Simulation summary

## trigonal C3N3Nb5W (No. 156), neutral C vacancy (VC) (site 1 of 3), 48-site supercell
r2SCAN meta-GGA results
average outward relaxation of the first-neighbor shell around the defect: 0.043 Å
maximum host-atom displacement: 0.047 Å